In3NpCl7 (Cm, monoclinic)
functional: r2SCAN+U
⟨V_Bader⟩(In): 32.5 Å³
⟨V_Bader⟩(Np): 18.6 Å³
⟨V_Bader⟩(Cl): 31.3 Å³